CdI2-type magnesium diiodide by r2SCAN+rVV10 -> crystal density 4.49 g/cc, formation energy with respect to competing phases -654 meV atom⁻¹, cohesive energy 2.80 eV atom⁻¹ [experiment: density = 4.43 g/cm³ (observed density), cohesive energy = 2.52 eV per atom (heats of formation)]
LaMgNi4 (F-43m) by r²SCAN -> crystal density 7.48 g/cc, formation energy with respect to competing phases -12 meV atom⁻¹, cohesive energy 4.27 eV atom⁻¹, Fermi-level density of states 0.63 per eV per atom
CeCoC<sub>2</sub> (Amm2, No. 38) by r²SCAN -> crystal density 7.27 g/cc, formation energy with respect to competing phases 10 meV atom⁻¹, cohesive energy 6.30 eV atom⁻¹, Fermi-level density of states 0.33 per eV per atom
Mg<sub>10</sub>Os<sub>4</sub>SiH<sub>24</sub> (I4/m, No. 87) by r²SCAN -> crystal density 4.91 g/cc, formation energy with respect to competing phases 4 meV atom⁻¹, cohesive energy 3.21 eV atom⁻¹